formula & case & method & remark & result \\
\hline
gaseous Os(OH)4 & name: tetrahydroxoosmium & binary-encounter-Bethe (BEB) theory on G0W0 levels//ωB97X-D3(BJ) & not checked against measurements; a ground state's spin is unsure & σ$_{max}$ (total electron-impact ionization) 14.2 Å²; incident electron energy at maximum ionization cross section 86 eV \\
loss of CH$_3$ from adsorbed AlH(CH$_3$)$_2$, giving AlH(CH$_3$)* and CH$_3$*, on Al-terminated Al$_3$Ta(110) already carrying 3.6 N(CH$_3$)$_2$ per nm² & slab cell with a surface area of 1.4 nm² & harmonic transition-state theory on optB88-vdW//rev-vdW-DF2 & the same calculation in rev-vdW-DF2 missed its lab check on clean surfaces' barriers; an adsorbed state may be short-lived; the layer rearranges into a higher form than its reference, and a lower one may exist; only an estimate, as no saddle converged & 300 °C reverse rate constant per site at unit coverages, log10(k/s⁻¹) 5.5 \\
gas-phase conversion of WCl$_4$I to WCl$_3$I$_2$ via protonolysis by HI with release of HCl & - & PBE0-D3(BJ)//ωB97X-D3(BJ) & the same calculation in ωB97M-V missed its lab check on transition metals' reaction enthalpies; strong spin-orbit coupling is left out & H(products) − H(reactants) at 298 K -1.3 kJ mol⁻¹ \\
a-SiO$_2$ (4.1 OH/nm²) & band of the antisymmetric C-H stretch of CH3 bonded to N (mixed with the antisymmetric C-H stretch of CH3 bonded to C; the higher in wavenumber of 2 such; 2 modes per cell) at the reacting site before the step (O)2Hf(NEtMe)2* + H2O → (O)2Hf(NEtMe)(OH)* + HNEtMe (earlier: Hf(NEtMe)4 binds at O-H and loses NEtMe as HNEtMe, then the grafted group loses NEtMe as HNEtMe to another O-H), 1.5 nm² per periodic cell & DFT-PBEsol & not checked against measurements; one small patch, and a learned potential made the glass & infrared band strength per cell for out-of-plane polarisation 2.4 km/mol \\